crystal; system; theory; remark; optical permittivity perpendicular to c; optical permittivity along c
wurtzite GaN with 8.33% Ca and 8.33% Si on the cation sublattice; (0001) film, biaxial strain ε = 0%, one quasi-random cation arrangement in a Ga40Ca4Si4N48 cell; PBEsol; the same calculation in r2SCAN+rVV10 missed its lab check; 5.85; 6.04
B4 GaN with 8.33% P occupancy of the anion site; Ga48P4N44 supercell, cell shape and volume relaxed to zero stress; r²SCAN; the same calculation in r2SCAN+rVV10 missed its lab check; 5.84; 6.12